Computed values

formula; space group; case; theory; result; expt.
tetragonal CuFeSe2 (copper iron selenide); P-42m; -; HISS; "calculated largest E_g near the Fermi energy 1.541 eV; calculated ε(lowest unoccupied) − ε(highest occupied) 1.541 eV; highest spin magnetic moment among all atomic sites 3.802 μB"; -
SiGe; P21/m; -; HSEsol; "calculated largest E_g near the Fermi energy 0.978 eV; calculated ε(lowest unoccupied) − ε(highest occupied) 0.978 eV"; Si0.5Ge0.5 (alloy, amorphous): optical gap 1.43 eV (film, hydrogenated a-Si,Ge:H, about 50 at.% Ge, magnetron sputtered, Tauc plot)
cubic TaCoSi; F-43m; Ta-site Nb, 1 in every 8 substituted; HSE06; "calculated largest E_g near the Fermi energy 1.819 eV; calculated ε(lowest unoccupied) − ε(highest occupied) 1.819 eV"; -
orthorhombic Ga5Al3AsSb7; Pmm2; neutral Ga on the Al site (site 3 of 3), 32-atom simulation cell; HSE06; "calculated largest E_g near the Fermi energy 0.931 eV; calculated ε(lowest unoccupied) − ε(highest occupied) 0.931 eV"; -
trigonal GaAlPAs; P3m1; neutral As on the Al site, 36-atom simulation cell; r2SCAN; "calculated largest E_g near the Fermi energy 0.675 eV; calculated ε(lowest unoccupied) − ε(highest occupied) 0.675 eV"; -
chalcopyrite copper aluminum disulfide; I-42d; -; DD-r²SCANH; "calculated largest E_g near the Fermi energy 3.476 eV; calculated ε(lowest unoccupied) − ε(highest occupied) 3.476 eV"; band gap 3.5 eV (chalcopyrite, 298 K)
Ga7PAs2Sb4; Imm2; neutral P-on-As antisite (site 1 of 2), 28-atom cell; HSE03; "calculated largest E_g near the Fermi energy 0.640 eV; calculated ε(lowest unoccupied) − ε(highest occupied) 0.640 eV"; -
orthorhombic Ca2SiS4 (calcium thiosilicate); Ama2; neutral Si on the S site (5-fold site), 28-atom simulation cell; HSE06; "calculated largest E_g near the Fermi energy 1.476 eV; calculated ε(lowest unoccupied) − ε(highest occupied) 1.476 eV; net spin magnetization integrated over the cell 2 μB; highest spin magnetic moment among all atomic sites 0.453 μB"; -